First-principles data

formula	symmetry	case	functional	remark	tensile surface stress averaged over directions [N/m]
Zn$_{2}$GeAs$_{4}$ (001) surface	Pnma	outermost layer 2 As, subsurface 2 Zn	r2SCAN meta-GGA	-	0.5
Hf$_{4}$CuP (100) surface	P4/mcc	outermost layer half a plane of Cu, subsurface Hf	r2SCAN meta-GGA	-	1.9
Sr13Si14O	C2/m	(001) surface, ending in half a plane of SrO over Si	r2SCAN meta-GGA	-	0.8
cubic Laves phase NaAu$_{2}$ (100) surface	-	outermost layer half a plane of Na, subsurface 2 Au	r2SCAN meta-GGA	-	0.7
YRh2Si2	I4/mmm	(001) surface, ending in half a plane of Y over Si	r2SCAN meta-GGA	-	0.6
Bi$_{2}$MgO$_{4}$ (20$\bar{1}$) surface	C2/m	outermost layer Bi, subsurface O	r2SCAN meta-GGA	-	-0.4
ThSe$_{2}$ (011) surface	Pnma	outermost layer Se, subsurface Se and Th	r²SCAN+rVV10	-	1.1
KNd$_{2}$CuS$_{4}$ (130) surface	Cmcm	outermost layer half a plane of Cu, subsurface K	r2SCAN meta-GGA	4f levels left out	0.7
HfV$_{2}$O$_{6}$ (010) surface	C2/m	outermost layer HfV$_{2}$O$_{6}$, subsurface HfV$_{2}$O$_{6}$	r²SCAN+U	-	1.3
EuZnGe (0001) surface	P6$_{3}$/mmc	outermost layer half a plane of Eu, subsurface ZnGe	r2SCAN meta-GGA	-	-0.4
La$_{2}$RhAl$_{3}$ (0001) surface	P6$_{3}$/mmc	outermost layer half a plane of Rh, subsurface La	r2SCAN meta-GGA	-	2.7
LiLa$_{4}$CuO$_{8}$ (010) surface	Cmmm	outermost layer O, subsurface O and 2 La	r2SCAN meta-GGA	-	2.5
YHfRu$_{2}$ (110) surface	P4/mmm	outermost layer YHfRu$_{2}$, subsurface YHfRu$_{2}$	r2SCAN meta-GGA	-	2.5
Pt2 Si2 Sm1(100)	P4/nmm	Pt2 Si2 Sm1 termination above Pt2 Si2 Sm1	r2SCAN meta-GGA	-	2.6
YZnGe	P63/mmc	(10-14) surface, ending in Zn over Ge, Ge, Zn and 4 Y	r2SCAN meta-GGA	-	1.1
Ca$_{4}$BiNTe (010) surface	Cmcm	outermost layer 2 Ca, subsurface BiTe	r²SCAN+rVV10	-	0.5
Ca$_{4}$InGe$_{4}$ (100) surface	C2/c	outermost layer half a plane of In, subsurface Ca	r2SCAN meta-GGA	-	0.8
Zr5Sn3Se	P63/mcm	(11-22) surface, ending in Sn over 2 Zr	r2SCAN meta-GGA	-	1.7
Sr4Ir6O19	I23	(100) surface, ending in 2 O over IrO2	r2SCAN meta-GGA	-	0.2
CaCu (001) surface	P2$_{1}$/m	outermost layer Ca, subsurface Cu	r2SCAN meta-GGA	-	0.9
ThCoSn (10$\bar{1}$0) surface	P$\bar{6}$2m	outermost layer half a plane of ThCoSn, subsurface Sn	r2SCAN meta-GGA	-	1.5
Ti$_{3}$Rh$_{2}$Pt (110) surface	Cmmm	outermost layer half a plane of Pt, subsurface Ti	r2SCAN meta-GGA	-	3.4
Bi4Te5Se	C2/m	(100) surface, ending in BiTe2 over Bi	r²SCAN+rVV10	-	-0.1
FeCo3Ga4	P4/mmm	(001) surface, ending in half a plane of Fe over Ga	r2SCAN meta-GGA	-	0.4